* Al$_6$Zn$_2$Ni (space group P31m): GGA-PBEsol D(E) averaged from about 0.4 eV below to about 0.4 eV above E$_F$ 0.313 states/eV per atom
* BiCu$_2$Sc$_2$ (space group P4/mbm): HISS calculated E$_{gap}$ 0.00 eV
* Ni$_2$Ti$_3$Si$_4$ (001) (space group C2/m), 20.4-Å-thick slab: GGA-PBEsol specific surface energy 1.74 J m⁻²
* IrLa$_6$Te$_2$ (space group P31m), $\mathrm{Cl_{Te}}$, 1 out of 6: r²SCAN a 8.841 Å, cell parameter along the c axis 4.053 Å, mean distance between the dopant and its 9 nearest neighbours 3.359 Å, relative change in mean atomic volume -1.319 %
* Pd$_7$MgSb$_2$As$_2$ (100) (space group C2/m), 8.1-Å-thick slab: r²SCAN specific surface energy 0.93 J m⁻²
* InMgCa (space group P4/nmm): mBEEF calculated E$_{gap}$ 0.00 eV
* InGa6P7 (space group R3m): B1WC calculated max. energy gap near E$_F$ 2.108 eV, calculated E$_{gap}$ (HOMO-LUMO) 2.108 eV
* ordered In$_{0.6}$Al$_{0.4}$P$_{0.6}$Sb$_{0.4}$ (space group Cm), neutral $\mathrm{P_{Al}}$ (next to 4 Sb), 30-atom cell, chemical potentials of the pure elements: SevenNet-0 (machine-learned potential) defect formation energy 1.20 eV
* Al$_3$RhS$_6$ (space group R$\bar{3}$): HSE V/N 17.4 Å^3/atom
* VMo2 (space group Cmcm), (010) surface, 6.5 Å film: vdW-DF2 specific surface energy 2.56 J m⁻²
* CoPt4Ni4 (space group I4/mmm), (100) surface, 11.9 Å film: GGA-PBEsol magnetic moment per atom 0.72 μB/atom
* Al2AsSb (space group P3m1), neutral Sb vacancy (site 1 of 2), 32-atom cell: HSE calculated max. energy gap near E$_F$ 0.364 eV, calculated E$_{gap}$ (HOMO-LUMO) 0.000 eV
* In$_2$CrSe$_4$ (space group Imma), neutral $\mathrm{In_{Cr}}$, 28-atom cell, chemical potentials of the pure elements: r2SCAN+rVV10 (remark: doubtful: it includes the strain energy of another functional's geometry) defect formation energy 0.58 eV
* 21R-carborundum (space group R3m), $\mathrm{Se_{C}}$ (site 1 of 7), 14.3% Se doping: v2-sregTM (remark: doubtful) cell spin magnetic moment 0.159 μB, largest single-site spin moment (m$_{max}$) 0.121 μB
* ZrNiSi (space group Pnma), neutral Si vacancy, 24-atom cell: HSE D(E) averaged from about 0.4 eV below to about 0.4 eV above E$_F$ 0.367 states/eV per atom
* Au14ZnIn (space group P4/mmm): OFR2 D(E) averaged from about 0.4 eV below to about 0.4 eV above E$_F$ 0.322 states/eV per atom
* ZrPtGe (space group Pnma), (010) surface, 5.9 Å film: GGA-PBEsol E$_{vac}$ − E$_F$ 4.39 eV
* NbRh, (001) film, about 11 Å thick, with Zr for the outermost Nb: HISS D(E) averaged from about 0.2 eV below to about 0.2 eV above E$_F$ 0.608 states/eV per atom
* ordered In$_{0.75}$Ga$_{0.25}$P (100) (space group I$\bar{4}$2m), 5.8-Å-thick slab: LDA (remark: doubtful: it includes the strain energy of another functional's geometry) specific surface energy 0.98 J m⁻²
* ordered Sc$_{0.25}$In$_{0.5}$Al$_{0.25}$N (space group Amm2), $\mathrm{Cd_{Sc}}$, 1 out of 4: HSE substitutional energy 6.46 eV
* Pd5Au2Sb (space group C2/m), neutral O interstitial, 32-atom cell: HSE D(E) averaged from about 0.4 eV below to about 0.4 eV above E$_F$ 0.295 states/eV per atom
* thortveitite-type indium pyrosilicate, $\mathrm{Hg_{In}}$, 1 out of 6: r2SCAN+rVV10 cell spin magnetic moment 1 μB, largest single-site spin moment (m$_{max}$) 0.213 μB
* SnPb$_4$Te$_5$ (space group I4/mmm): LDA (remark: doubtful: it includes the strain energy of another functional's geometry) formation energy per atom -0.34 eV per atom
* wakefieldite (yttrium vanadate), $\mathrm{Rh_{Y}}$, 1 out of 6: LDA cell spin magnetic moment 4 μB, largest single-site spin moment (m$_{max}$) 2.608 μB
* La2NiGaSi2 (space group Imm2), (010) surface, 6.3 Å film: GGA-PBEsol D(E) averaged from about 0.2 eV below to about 0.2 eV above E$_F$ 0.941 states/eV per atom
* NaBiTi2O6 (space group R3), neutral Bi-on-Na antisite, 40-atom cell, from the pure elements: LDA (remark: doubtful: it includes the strain energy of another functional's geometry) defect formation energy 3.84 eV
* Sn$_8$IrCoRu$_2$Ca$_4$ (space group Cm): MACE-MPA-0 (machine-learned potential) V/N 22.3 Å^3/atom
* Cu$_5$Mg (space group C2/m): r²SCAN a 8.223 Å, b lattice parameter 3.687 Å, cell parameter along the c axis 5.184 Å, density ρ 7.632 g/cc, mean nearest-neighbour (NN) spacing 2.530 Å, lattice parameter β (conventional cell) 108.7 deg
* ordered GaSe$_{0.5}$S$_{0.5}$ (space group R3m), sheet, 3L: r2SCAN+D3(BJ) (remark: doubtful) CBM depth below vacuum 3.56 eV
* ordered In$_{0.5}$Al$_{0.5}$P$_{0.75}$As$_{0.25}$ (space group P3m1), $\mathrm{Si_{Al}}$ (next to 1 As and 3 P), 1 out of 8: r²SCAN a 4.057 Å, cell parameter along the c axis 13.25 Å, mean distance between the dopant and its 4 nearest neighbours 2.408 Å, relative change in mean atomic volume -0.287 %
* Nb$_4$Ta$_3$ (110) (space group I4/mmm), 7.0-Å-thick slab: r2SCAN+SOC calculated E$_{gap}$ 0.00 eV
* Cr$_7$Ge (space group P4/mmm), intermediate pair: r²SCAN (remark: doubtful) D(E) averaged from about 0.4 eV below to about 0.4 eV above E$_F$ 0.577 states/eV per atom, spin polarization near the Fermi level -48.40 %, cell spin magnetic moment 4.071 μB, largest single-site spin moment (m$_{max}$) 2.875 μB